DFT results

PET-MAD-S 1.6 (machine-learned potential) gives a (11$\bar{2}$0)-oriented surface of SrAgIn$_{2}$ in No. 166 (thickness t = 7.0 Å) a specific surface energy of 0.7 J m-2.
r²SCAN+rVV10 predicts that a (110)-oriented surface of MoPtPdNi in No. 99 (thickness t = 3.8 Å) has a specific surface energy of 2.6 J m-2.
DFT (r2SCAN) predicts that a (010)-oriented surface of La$_{4}$N$_{2}$SSe$_{2}$ in No. 12 (thickness t = 4.0 Å) has a specific surface energy of 0.7 J m-2.
DFT (LDA) predicts that a (001)-oriented surface of HfTa$_{5}$W$_{6}$ in No. 71 (thickness t = 13.7 Å) (remark: doubtful: it includes the strain energy of another functional's geometry) has a specific surface energy of 3.4 J m-2.